Calculated properties

Calculations on Ti3Mn3Sn2 (space group P-6m2, hexagonal) with revPBE (remark: doubtful) yield a DOS near EF (about ±0.2 eV) of 1.187 states/eV per atom, an electron spin polarization in an energy window around EF of -25.53 % and a maximum atom-resolved spin moment of 2.764 μ_B.

Calculations on TaTi3Si4 (space group Pmmm, orthorhombic) (at 1.5 GPa) with LAK yield a DOS near EF (about ±0.2 eV) of 0.521 states/eV per atom.

With LDA, we obtain for FeTe2 (space group P-3m1, trigonal) a DOS near EF (about ±0.2 eV) of 1.142 states/eV per atom, a mean Fermi velocity ⟨vF⟩ of 2.364 10⁵ m/s, an electron spin polarization in an energy window around EF of -67.33 %, a maximum atom-resolved spin moment of 1.427 μ_B and a total-energy difference E − E_Pnnm of 134.6 meV atom⁻¹.

Calculations on Ga2Pb (space group P-3m1) with LDA yield a DOS near EF (about ±0.2 eV) of 0.379 states/eV per atom and a mean Fermi velocity ⟨vF⟩ of 13.42 10⁵ m/s.